SnNb2O6 [C2/c], Zr substituting for Nb, 25% Zr | HISS | theoretical gap between filled and empty levels 1.356 eV | net spin moment of the cell 1 μB | largest spin moment on one atom 0.172 μB
ScGe2TaO8 [I-4], Mo substituting for Ta, 1 in 4 | r²SCAN+rVV10 | theoretical gap between filled and empty levels 1.374 eV
trigonal AsTe [P-3m1], As-site S (site 1 of 3), 1 in every 24 substituted | HSE06+D3(BJ) | theoretical gap between filled and empty levels 0.000 eV
chalcopyrite cadmium tin arsenide [I-42d], Cd-site Al, 1 in every 8 substituted | rev-vdW-DF2 | theoretical gap between filled and empty levels 0.000 eV